DFT results

A (010)-oriented surface of FeB-type NiY (slab thickness = 8.1 Å) was studied in r2SCAN meta-GGA (remark: doubtful: it includes the strain energy of another functional's geometry), where its surface energy equals 1.4 J/m2.

Within GGA-PBE, a (110)-oriented surface of β-cristobalite O$_2$Si in I$\bar{4}$2d (slab thickness = 10.6 Å) (remark: doubtful: it includes the strain energy of another functional's geometry) is found to have a surface energy of 1.9 J/m2. As measured, O2Si (phase not stated) has a mean surface energy of 0.287 J/m² (surface free energy in vacuo).

A (100)-oriented surface of BGeLiO$_4$ in I$\bar{4}$ (slab thickness = 4.6 Å) was studied in RPBE (remark: doubtful: it includes the strain energy of another functional's geometry), where its surface energy equals 0.6 J/m2.

A (11$\bar{2}$0)-oriented surface of BiSb$_3$ in R3m (slab thickness = 8.8 Å) was studied in GGA-PBEsol, where its surface energy equals 0.4 J/m2.